Simulation summary

Task: estimate the RPBE//rev-vdW-DF2 result for the reaction Ru(MeCp)* + O* → Ru* + cyclo[C(CH3)(O)CHCHCHCH]* on Ru(0001) (remark: this method puts whole depositions too far uphill).
Answer: reaction energy for separately adsorbed reactants and products 1.94 eV

Q: What does r2SCAN+rVV10//rev-vdW-DF2 give for the surface reaction CH$_3$OH(ads) + Cl(ads) → CH$_3$O(ads) + HCl(ads) on Mo(321) (remark: not checked against measurements)?
A: The reaction energy for separately adsorbed reactants and products is 1.13 eV.